| crystal | symmetry | case | method | computed energy gap [eV] |
|---|---|---|---|---|
| TiPBr | Pmmn, orthorhombic | 2D sheet, 2L | PBE+D3(BJ) | 0.0 |